* substitutional Ti at a top-layer Al site of the Al-terminated NiAl(100) surface: rev-vdW-DF2 signed vertical distance of Ti above the clean slab's top atoms 0.27 Å, off-centre displacement of the titanium atom 0.27 Å, shortest Ti–Ni distance 2.58 Å, shortest Ti–Al distance 2.88 Å, Bader charge of the titanium atom 1.04 e, maximum atomic displacement d_max in the host 0.05 Å